First-principles data

KNpTiO5 (C2/c) by DFT (r2SCAN) → magnetic moment per atom 0.25 Bohr magnetons per atom
Be2 F8 Mn1 Sr1 (C2/m) by r²SCAN+U → magnetic moment per atom 0.42 Bohr magnetons per atom